[RPBE] cubic Al (space group Fm-3m, No. 225), biaxial tension, εxx = εyy, σzz = 0, z ⊥ (100) (remark: not checked against measurements): ideal biaxial strength (first peak of the true stress) = 5.94 GPa, engineering biaxial strain at the peak stress = 8.7 %
[DFT-PBEsol] hexagonal AlN (space group P6_3mc, No. 186), wurtzite-type, equal biaxial tensile strain parallel to (11-20), out-of-plane lattice parameter optimized (remark: not checked against measurements): ideal biaxial strength (first peak of the true stress) = 40.2 GPa, engineering biaxial strain at the peak stress = 16 %
[DFT-r2SCAN] trigonal SiO2 (space group P3_121, No. 152), α-quartz phase, (0001) biaxial tension with equal in-plane strains, zero out-of-plane normal stress (remark: not checked against measurements; in r2SCAN an instability sets in before the peak; the crystal gives way abruptly): ideal biaxial strength (first peak of the true stress) = 55.9 GPa, engineering biaxial strain at the peak stress = 39 %
[DFT-PBEsol] hexagonal Ru (space group P6_3/mmc, No. 194), biaxial tension, εxx = εyy, σzz = 0, z ⊥ (0001) (remark: not checked against measurements): ideal biaxial strength (first peak of the true stress) = 38.4 GPa, engineering biaxial strain at the peak stress = 13 %
[RPBE] cubic Si (space group Fd-3m, No. 227), biaxial tension, εxx = εyy, σzz = 0, z ⊥ (110) (remark: not checked against measurements): ideal biaxial strength (first peak of the true stress) = 15.9 GPa, engineering biaxial strain at the peak stress = 16 %
[RPBE] LiNbO3 (space group R3c), LiNbO3-type structure, in biaxial tension in (0001), equal strains in the plane, free along its normal (remark: not checked against measurements; in r2SCAN an instability sets in before the peak): ideal biaxial strength (first peak of the true stress) = 7.14 GPa, engineering biaxial strain at the peak stress = 8 %
[DFT-PBEsol] cubic Ge (space group Fd-3m, No. 227), biaxial tension, εxx = εyy, σzz = 0, z ⊥ (111) (remark: not checked against measurements): ideal biaxial strength (first peak of the true stress) = 12.1 GPa, engineering biaxial strain at the peak stress = 20 %
[HSE06 on r²SCAN geometries] hexagonal GaN (space group P6_3mc, No. 186), wurtzite-type, equal biaxial tensile strain parallel to (0001), out-of-plane lattice parameter optimized (remark: not checked against measurements): ideal biaxial strength (estimated at r2SCAN's peak strain) = 33.2 GPa
[RPBE] tetragonal MoSi2 (space group I4/mmm, No. 139), C11b structure, equibiaxial tension in the (100) plane, out-of-plane stress relaxed (remark: not checked against measurements; in r2SCAN an instability sets in before the peak): ideal biaxial strength (first peak of the true stress) = 28.0 GPa, engineering biaxial strain at the peak stress = 12 %
[RPBE] hexagonal TaN (space group P-6m2, No. 187), WC-type phase, biaxial tension in (10-10), εxx = εyy, σzz = 0, z normal to the plane (remark: not checked against measurements): ideal biaxial strength (first peak of the true stress) = 51.0 GPa, engineering biaxial strain at the peak stress = 15 %
[DFT-PBEsol] cubic GaAs (space group F-43m, No. 216), biaxial tension, εxx = εyy, σzz = 0, z ⊥ (110) (remark: not checked against measurements): ideal biaxial strength (first peak of the true stress) = 12.0 GPa, engineering biaxial strain at the peak stress = 18 %
[DFT-PBEsol] cubic RuAl (space group Pm-3m, No. 221), biaxial tension, εxx = εyy, σzz = 0, z ⊥ (100) (remark: not checked against measurements; in r2SCAN an instability sets in before the peak): ideal biaxial strength (first peak of the true stress) = 31.9 GPa, engineering biaxial strain at the peak stress = 16 %
[DFT-r2SCAN] monoclinic HfO2 (space group P2_1/c, No. 14), baddeleyite, a < b < c, β = 100°, (010) biaxial loading, εxx = εyy > 0, σzz = 0 with z normal to the plane (remark: not checked against measurements; in r2SCAN an instability sets in before the peak): ideal biaxial strength (first peak of the true stress) = 15.0 GPa, engineering biaxial strain at the peak stress = 6 %, ratio of the ideal strength to the biaxial modulus = 0.056